Calculations on trigonal Ge1 S1 Se3 Sn1 (#156) with SevenNet-0+D3(BJ) (machine-learned potential) yield a formation enthalpy of -0.35 eV per atom. Calculations on Hf4ZrS6Se4 (P3m1) with HSE06+D3 yield a calculated bandgap of 1.26 eV.